Computed values

compound & symmetry & functional & shear modulus G [GPa] & tensile modulus [GPa] & lateral contraction ratio ν & calculated density [g/cc] & modulus of hydrostatic compression [GPa] & A^U \\
\hline
Na2MnF5 & P21/c & r²SCAN+U & 17.1 & 45.4 & 0.33 & 3.17 & 43.2 & 1.4 \\
Ca2AgIrO6 & P1, triclinic & DFT (r2SCAN) & 33.9 & 91.1 & 0.35 & 6.11 & 89.3 & 0.94 \\
TmZn2 & Imma & DFT (r2SCAN) & 51.0 & 126 & 0.23 & 8.81 & 79.0 & 0.14 \\
Hf2NiSb & P2_1/m, monoclinic & DFT (r2SCAN) & 66.6 & 172 & 0.29 & 11.6 & 134 & 0.62 \\
Zr4AgAu & P4/mmm, tetragonal & DFT (r2SCAN) & 44.6 & 119 & 0.33 & 8.73 & 117 & 1.0 \\
CsRb2PdF5 & P4/mbm, tetragonal & DFT (r2SCAN) & 13.6 & 35.3 & 0.29 & 4.60 & 28.4 & 0.07 \\
MgPdAuIn & F-43m, cubic & DFT (r2SCAN) & 30.6 & 84.3 & 0.38 & 10.5 & 114 & 4.1 \\
MoPt9Cu2 & P4/mmm, tetragonal & DFT (r2SCAN) & 90.3 & 243 & 0.34 & 18.7 & 258 & 0.33 \\